Computed values

Crystal; Space group; System; observed; Functional; Remark; Result
Ga₂Ta₄N; Pbam, #55; -; -; r²SCAN+SOC; doubtful: it includes the strain energy of another functional's geometry; E_form -0.5 eV per atom
Sn4PtS8Se2; Cm; -; -; r²SCAN+D3(BJ)-ATM; -; cell volume per atom 23 Å³ per atom
Hf3Zr2S4Se6; -; Bi substituting for Hf (next to 6 Se) in a sheet, 1 in 6; -; PET-OMat-S (machine-learned potential); -; energy of substitution 3.8 eV
Zn₂MgTe₃; I-4m2, #119; (100) slab, t_film = 8.7 Å; -; GGA-PBEsol; -; calculated direct band gap 1.948 eV
orthorhombic SnSrO₃; Pnma, #62; tin-site indium (InSn), 12.5% In-doped; SnSrO3 (Pnma): optical gap = 3.88 eV (298 K, direct allowed transition, undoped, UV-visible absorption); HSE; -; "calculated largest spacing between adjacent energy levels near the Fermi level 3.598 eV; calculated HOMO-LUMO energy gap ΔEHL 0.000 eV"
NiHf₂Si₂; P4/mbm, #127; (100) slab, t_film = 6.1 Å; -; GGA-PBEsol; -; surface energy per unit area 2.2 J m⁻²
SnCdPb₃Te₅; Cm, #8; (010) slab, t_film = 6.7 Å; -; vdW-DF2; -; electron affinity χ 4.6 eV
Al₂Ni₃Co₂; C2/m, #12; (110) slab, t_film = 9.8 Å; -; r²SCAN; -; net spin moment 0.6 μB/atom
Pd₃Pt; I4/mmm, #139; (100) slab, t_film = 3.9 Å; -; GGA-PBEsol; -; surface energy per unit area 2.0 J m⁻²
Al₃B₂N₅; R3m, #160; neutral vacant aluminum site (VAl) (site 2 of 3), cell size N_atoms = 40; -; GGA-PBEsol; doubtful: the moment doesn't fit the electron count, so bands are partly filled on this k-mesh; "calculated largest spacing between adjacent energy levels near the Fermi level 1.679 eV; calculated HOMO-LUMO energy gap ΔEHL 0.000 eV"
MoMnNb₄; P2/m, #10; -; -; optPBE-vdW; -; electronic density of states near the Fermi level (within about 0.4 eV) 0.716 states/eV per atom
Ga₂NiRuLa; P4/nmm, #129; (100) slab, t_film = 8.7 Å; -; LDA; -; calculated Eg 0.0 eV
BaPt2; Fd-3m; Pd substituting for Pt, 1 in 16; -; r²SCAN; -; electronic density of states near the Fermi level (within about 0.4 eV) 0.425 states/eV per atom
AlPd₄; P2₁3, #198; -; -; HSE; -; electronic density of states near the Fermi level (within about 0.4 eV) 0.351 states/eV per atom
AgCu; Cmmm; -; -; r²SCAN; -; E_form 0.1 eV per atom
Cd₃ZnSTe₃; R3m, #160; -; -; PET-OMat-S (machine-learned potential); -; bulk modulus B 40 GPa
PtSnTi₂Se₈; C2/m, #12; ultrathin sheet, 1-layer; -; HISS; -; calculated Eg 0.9 eV
AgSr₂LiO₄; P4/mmm, #123; neutral vacant oxygen site (VO), vs. pure elements, 32 atoms/cell; -; r²SCAN+D3(BJ)-ATM; -; defect formation enthalpy ΔHf 2.3 eV
VNbO4; Cmm2; (100) surface, 9.9 Å film; -; HSE; doubtful: it includes the strain energy of another functional's geometry; surface energy per unit area 1.1 J m⁻²
SnSi₄C₅; Cm, #8; silicon-site aluminum (AlSi) (site 1 of 4), substituted fraction x = 1/12; -; AM05; doubtful: it includes the strain energy of another functional's geometry; energy of substitution 1.6 eV
Zn₂Cd₃SeTe₄; Imm2, #44; (100) slab, t_film = 8.8 Å; -; WC; -; VBM depth below vacuum 5.2 eV
Sc2ZrN3; Immm; (001) surface, 9.5 Å film; -; HSE12s; doubtful: it includes the strain energy of another functional's geometry; surface energy per unit area 2.9 J m⁻²
Ni₂WTi₃; P4/mmm, #123; -; -; GGA-PBEsol; -; min. optical phonon freq. at Γ (imag. as negative) 94.20 cm-1
Ag₃Rb₂FrAs₂; R-3m, #166; arsenic-site silicon (SiAs), substituted fraction x = 1/8; -; r²SCAN+D3(BJ); -; "M_tot per cell 1 μB; largest on-site spin moment 0.191 μB"